First-principles data

Crystal & Symmetry & System & Theory & Cell volume per atom [Å³ per atom] \\
\hline
InGaN2 & P3m1 & at 8 GPa & vdW-DF-C09 & 13.1 \\